LaMnGe in P4/nmm, no. 129, under uniaxial strain of -2% in the [001] direction by LDA -> E_strain 1.458 meV atom⁻¹, uniaxial stress (tension positive) -0.999 GPa
Hf₂Co₆B in Fm3̄m, no. 225, +0.75% isotropic strain within the (001) plane by MACE-MPA-0 (machine-learned potential) -> E_strain 1.101 meV atom⁻¹, mean biaxial stress (tension positive) 1.923 GPa